{"compound": "Sc-Pt-Au compound Sc₄PtAu₃", "space_group": "No. 229", "system": "(321) slab", "method": "r2SCAN", "surface energy [J/m2]": 1.3}
{"compound": "ordered Bi₂Te₁.₅S₁.₅ (0001)", "space_group": "No. 160", "method": "r²SCAN+rVV10", "surface energy [J/m2]": 0.2}
{"compound": "Sr4LaPt2", "space_group": "C2/c", "system": "(111) surface", "method": "r2SCAN", "surface energy [J/m2]": 0.5}
{"compound": "BaLa₂GeTe₂ (011̄3)", "space_group": "No. 164", "method": "r2SCAN", "surface energy [J/m2]": 0.6}
{"compound": "Co-Ru-Ga compound CoRu₃Ga₄", "space_group": "No. 229", "system": "(310) slab", "method": "r2SCAN", "surface energy [J/m2]": 2.1}
{"compound": "palladium lead antimonide Pd₃Pb₂Sb", "space_group": "No. 194", "system": "(213̄0) slab", "method": "r2SCAN", "surface energy [J/m2]": 0.8}
{"compound": "scheelite-type RbTcO4", "space_group": "I41/a", "system": "(112) surface", "method": "r2SCAN", "surface energy [J/m2]": 0.2}
{"compound": "Cd8Te7Se", "space_group": "F-43m", "system": "(210) surface", "method": "r²SCAN+rVV10", "surface energy [J/m2]": 0.6}
{"compound": "Li₂Cd₃GeTe₃Se₂S (110)", "space_group": "No. 1", "method": "r²SCAN+rVV10", "surface energy [J/m2]": 0.4}
{"compound": "Mg₆B₂N (0001)", "space_group": "No. 187", "method": "PBEsol", "surface energy [J/m2]": 0.7}
{"compound": "yttrium iridium oxide YIrO₅", "space_group": "No. 15", "system": "(112̄) slab", "method": "r2SCAN", "surface energy [J/m2]": 0.7}
{"compound": "Ti3Nb2C3N2", "space_group": "P63mc", "system": "(10-13) surface", "method": "r2SCAN", "surface energy [J/m2]": 2.5}
{"compound": "FeSn₂SbO₈ (010)", "space_group": "No. 71", "method": "r²SCAN+U", "surface energy [J/m2]": 1.2}
{"compound": "calcium aluminum titanium nitride CaAl₂TiN₄", "space_group": "No. 166", "system": "(011̄2) slab", "method": "r2SCAN", "surface energy [J/m2]": 1.1}
{"compound": "CsRbHf6O13", "space_group": "Cm", "system": "(310) surface", "method": "r2SCAN", "remark": "may be polar", "surface energy [J/m2]": 1.1}
{"compound": "Ta-Au compound TaAu₂", "space_group": "No. 191", "system": "(213̄1) slab", "method": "r²SCAN+rVV10", "surface energy [J/m2]": 2.2}
{"compound": "scandium indium oxide ScInO", "space_group": "No. 166", "system": "(0001) slab", "method": "r2SCAN", "surface energy [J/m2]": 0.7}
{"compound": "iridium aluminum silicide IrAlSi", "space_group": "No. 64", "system": "(221) slab", "method": "r2SCAN", "surface energy [J/m2]": 1.9}
{"compound": "MgGeSb₂ (101)", "space_group": "No. 122", "method": "r2SCAN", "surface energy [J/m2]": 0.6}
{"compound": "platinum silver phosphide Pt₅AgP", "space_group": "No. 123", "system": "(112) slab", "method": "r²SCAN+rVV10", "surface energy [J/m2]": 1.8}
{"compound": "SrWO₂N (010)", "space_group": "No. 51", "method": "r2SCAN", "surface energy [J/m2]": 1.6}
{"compound": "cobalt nitride CoN", "space_group": "No. 216", "system": "(110) slab", "method": "r2SCAN", "surface energy [J/m2]": 1.5}
{"compound": "ordered Sn₀.₇₅Ge₀.₂₅O (21̄1̄3)", "space_group": "No. 146", "method": "r²SCAN+rVV10", "remark": "may be polar", "surface energy [J/m2]": 0.8}
{"compound": "uranium iron carbide U₂Fe₂C₃", "space_group": "No. 12", "system": "(201̄) slab", "method": "r2SCAN", "surface energy [J/m2]": 2.2}